First-principles data

compound & space group & system & theory & result \\
\hline
Cd₀.₅Mn₀.₅Se & P6₃mc & statistically disordered mixed crystal & r2SCAN+rVV10 & average magnitude of the local Mn spin moment (atomic spheres) 4.27 Bohr magnetons \\
Gd0.375Y0.625AlO3 & Pnma & random alloy & DFT (r2SCAN) & energy of mixing 1.6 meV/atom; symmetric Margules parameter W 0.035 eV per shared site; crystallographic density Dx 6.14 g/cc; unit-cell volume increase over the Vegard value 0.0 % \\
ScSr₃Sb₃(001) & P2₁/c & top layer Sr, then Sb & r2SCAN+rVV10 & surface energy 0.62 J/m^2 \\
MgCa₂BaSi₂O₈ & P-3 & N incorporated on the O sublattice (N_O), 6g (0.12, 0.35, 0.68), in the defect's most favourable growth limit & r2SCAN with HSE06 band edges & defect formation enthalpy with the Fermi energy at midgap 1.42 eV \\
BeNa₂GeO₄(102) & P2₁/c & top layer NaO, then Na & DFT (r2SCAN) & Δz of surface O (positive away from the slab center) 0.00 Å; Δz of surface Na (positive away from the slab center) 0.06 Å \\
Bi25GaO39 & P1 & Ni on Ga's site & r2SCAN with HSE06 band edges & number of unpaired electrons (q = +3) 0.00; number of unpaired electrons (q = +2) 5; number of unpaired electrons (q = 0) 3; number of unpaired electrons (q = -1) 2; number of unpaired electrons (q = -3) 0.00 \\
Ba2Nb2O7 & Cmc21 & (130) surface, ending in O over O and Ba & DFT (r2SCAN) & Δz of surface O (positive away from the slab center) 0.38 Å \\
Sr₂BN₂Cl(100) & Pnma & top layer Cl, then Sr, from the bulk band edges & DFT (r2SCAN) & IP 4.23 eV \\